| formula | symmetry | case | theory | result | measured |
|---|---|---|---|---|---|
| orthorhombic Cu<sub>3</sub>VSe<sub>2</sub>S<sub>2</sub> | Cmm2 | - | HSE06 hybrid DFT | net magnetic moment 0.00 μB/atom | - |
| GaF3 | R-3c | - | r2SCAN meta-GGA | formation energy -2.90 eV/atom | formation enthalpy = -1163.2 kJ/mol (298 K) |
| trigonal CaMgPt<sub>2</sub>P<sub>2</sub> | P-3m1 | (11-2) slab | r2SCAN meta-GGA | surface energy 0.73 J/m2 | - |
| orthorhombic CuAlSnS<sub>4</sub> | Imma | (110) slab | r2SCAN+rVV10 | surface energy 0.67 J/m2 | - |
| tetragonal KAlO<sub>2</sub> | I-42d | neutral Al vacancy (V<sub>Al</sub>), Al-rich growth conditions | r2SCAN+rVV10 | formation energy 13.29 eV | - |
| cubic Ti<sub>7</sub>Co<sub>16</sub>Ge<sub>8</sub>Bi | Fm-3m | - | r2SCAN meta-GGA | formation energy -0.34 eV/atom | - |
| rhombohedral TlAsTe<sub>2</sub> | R3m | - | r2SCAN+rVV10 | formation energy -0.12 eV/atom | - |
| orthorhombic AgBi<sub>3</sub> | Imm2 | - | rev-vdW-DF2 | exfoliation energy 52.63 meV/Å² | - |